Calculated properties

fluorinated monoclinic HfO2(001), with 7.6 bridging F per nm², recoil ejection of O from the surface, kick 25° from the outward normal at a random open azimuth to the O atom, which has 2 O-Hf bonds to the surface and lies 0.21 Å below the highest atom, 1.06 nm² cell at 0 K, one trajectory after a recoil of 13.11 eV by r²SCAN molecular dynamics -> local moment μ_O (within atomic spheres, t = 5.13 fs) 0.00 Bohr magnetons, local moment μ_O (within atomic spheres, t = 10.07 fs) 0.00 Bohr magnetons, local moment μ_O (within atomic spheres, t = 16.87 fs) 0.72 Bohr magnetons, local moment μ_O (within atomic spheres, t = 25.85 fs) 1.01 Bohr magnetons, local moment μ_O (within atomic spheres, t = 37.25 fs) 1.14 Bohr magnetons, local moment μ_O (within atomic spheres, t = 51.47 fs) 1.27 Bohr magnetons